Computed values

At the DFT (PBEsol) level, the band of the symmetric Hf-Cl stretch of Cl bonded to Hf and In (mixed with the Hf-P stretch of P bonded to Hf and three In; one mode per cell) at the reacting site after the step HfCl4 → HfCl3* + Cl* on bare InP(110) (lateral cell size 1.5 nm²) (remark: not checked against measurements; the product may have lower forms) shows an absolute IR intensity A per cell (E-field perpendicular to the surface) of 8.9 km/mol. At the r²SCAN with semicore states level, an O atom (bonded to 1 Ga and 3 Zn at 1.91 to 2.14 Å) in amorphous gallium zinc oxide with an atomic Ga:Zn ratio of 1:5 (defect-free quenched configuration #7) (remark: such values missed their lab check; a learned potential made the glass) shows a ¹⁷O NMR quadrupolar coupling parameter C_Q of -2.53 MHz. At the hybrid DFT (HSE06) level, B on Al's site next to Mg on Al's site in wurtzite AlN (space group P63mc) (charge 0, spin 1/2, about Cs symmetry, nucleus: Al with 4 N at 1.87 to 1.90 Å, 1.9 Å from the atom with the most spin) shows a ²⁷Al quadrupolar coupling constant of 4.79 MHz, an asymmetry parameter η of 0.13, a N↑ − N↓ in the atom's Voronoi cell of 0.003 electrons, an integrated s spin density inside the atomic PAW sphere of -0.003 electrons, a local p-channel spin population (PAW-sphere projection) of -0.004 electrons and a d contribution to the site's PAW-sphere spin magnetisation of 0.004 electrons. At the DFT (r2SCAN) level, a Zn atom (bonded to 4 O; 3.72 Å from the defect) (the lower in shift of 2 such) at interstitial H (charge -1; as a hydroxyl; nearest metals Ga at 2.3 Å, Ga at 2.5 Å, Ga at 2.5 Å, Zn at 3.0 Å and Zn at 3.5 Å) in amorphous gallium zinc oxide with an atomic Ga:Zn ratio of 1:2 (remark: not checked against measurements; a learned potential made the glass; metals trap two of the electrons, and in HSE06 such forms are almost never as stable as charge +1; without the cell's charged background, about 0.2 eV higher per unit of positive charge; with the core hole its sign may differ) shows a ΔE_B(Zn 1s, initial state) with respect to the pristine-film Zn average of -0.62 eV and a defect-induced initial-state shift in the Zn 1s binding energy of the same atom of -0.16 eV. According to DFT (r2SCAN), Mg_Ir at the Σ3 (111)[1-10] STGB in CsCl-type IrAl (ground-state solute position, one solute per 0.62 nm² of boundary) has a smallest Mg-Ir spacing around the Mg solute of 2.48 Å, a smallest Mg-Al spacing around the Mg solute of 2.64 Å, a Bader partial charge of the Mg impurity atom of 1.55 e and a Voronoi atomic volume of segregated Mg of 16.0 Å^3. According to RPBE//r²SCAN+rVV10, the removal of one surface atom as AuCl3(g) on Cl-covered Au(100) at a coverage of 11.9 Cl atoms/nm², starting from the clean surface (lateral cell area of 1.34 nm²) (remark: not checked against measurements; a rebuilt layer, which a real surface needn't reach; an upper bound) has an E_rem, lowest value among the sites found, any ligands sourced from the surface of 0.64 eV. At the DFT (r2SCAN) level, substitutionally Ga-doped w-CdS (P6₃mc), Ga_Cd at 1.39% site fraction of the Cd sublattice, 2.8×10²⁰ cm⁻³ (regular array of uncharged dopant atoms, r2SCAN+rVV10-optimized cell of the undoped host, spin-orbit effects omitted) (remark: not checked against measurements) shows a free electrons per dopant of 1. According to DFT (r2SCAN), a Ga atom (bonded to 5 O; 2.34 Å from the defect) at interstitial H (charge -1; as a hydroxyl; nearest metals Ga at 2.3 Å, Ga at 2.3 Å, Ga at 2.7 Å, In at 2.8 Å and In at 2.9 Å) in amorphous In-Ga-Zn oxide (In:Ga:Zn = 2:3:1) (remark: such values missed their lab check; a learned potential made the glass; metals trap two of the electrons, and in HSE06 such forms are almost never as stable as charge +1) has a nuclear quadrupole coupling constant C_Q of ⁷¹Ga of -16.9 MHz and an electric field gradient asymmetry parameter of 0.43. According to r²SCAN ΔSCF on r²SCAN+rVV10 geometries, a Ta atom (bonded to 5 Cl, and to F of the surface) of intact adsorbed TaCl5 on F-terminated Si(100)-(2×1) (one F per dimer atom) (surface coverage 0.85 nm⁻²) (remark: not checked against measurements; less sure for a transition metal in a compound) has a ΔBE_initial(Ta 4f7/2) vs. Ta bonded to 5 Cl in TaCl5(g) of 0.67 eV. According to PBEsol on HSE06 geometries, Zr on Hf's site next to interstitial Cu in monoclinic HfO2 (space group P21/c) (charge +2, spin 1/2, about C1 symmetry, nucleus: Hf with 7 O at 2.04 to 2.23 Å and 1 Cu at 2.55 Å, 2.55 Å from the atom with the most spin, the lower in isotropic coupling's size of 2 such) (remark: hardly checked against measurements for such a metal; the isotropic part lacks core polarization) has an isotropic hyperfine coupling constant of ¹⁷⁷Hf of -5.36 MHz and a ¹⁷⁷Hf dipolar HFC A_dip (A∥ = A_iso + 2A_dip) of -0.24 MHz. At the r²SCAN+rVV10 level, a C atom (in C6H16O4V; bonded to 3 H and C; one of 4 alike) of the adsorbed product of the step O-VO(OiPr)2* + H2O → O-V(OH)2(OiPr)2* (earlier: VO(OiPr)3 binds at O-H and loses OiPr as iPrOH) on α-cristobalite SiO2(101) surface with 4.9 single silanol groups per nm² (surface coverage 0.61 nm⁻²) (remark: the product may have lower forms) shows a length of the C–H bond of 1.09 Å, a bonded C–C distance of 1.51 Å and a height along the surface normal, measured from the adsorbate-free slab's topmost heavy atom of 1.3 Å. At the DFT (r2SCAN) level, the aluminum–oxygen complex (Al(Ga)–O(i)) in InGaZnO4 (indium gallium zinc oxide) (space group No. 10) (Ga and Zn ordered in rows, charge -2, C1 symmetry, atom: the defect's O, with 1 Ga and 2 Zn as neighbours) (remark: the structure may be metastable in r2SCAN) shows an Einstein wavenumber ν̃_E in the stiffest direction with the remaining atoms held fixed of 601 cm^-1, a middle principal Einstein frequency of the atom with the rest of the lattice held fixed of 460 cm^-1 and an Einstein-oscillator wavenumber ν̃_E for one atom vibrating along its axis of smallest force constant in an otherwise rigid lattice of 419 cm^-1.